{"formula": "tetragonal ZnCoMn₂C", "sg": "P4/mmm", "xc": "GGA-PBEsol", "DOS within ~0.2 eV of EF [states/eV per atom]": 0.872, "spin polarization P close to the Fermi level [%]": -46.41, "modulus of rigidity (Hill average) [GPa]": 48.60, "Young's modulus (Voigt–Reuss–Hill average) [GPa]": 135.0, "C11 [GPa]": 334.6, "C12 [GPa]": 150.4}
{"formula": "rhombohedral WAu₂Se", "sg": "R3̄m", "xc": "rVV10", "DOS within ~0.2 eV of EF [states/eV per atom]": 1.318, "⟨vF⟩ [10⁵ m/s]": 2.464}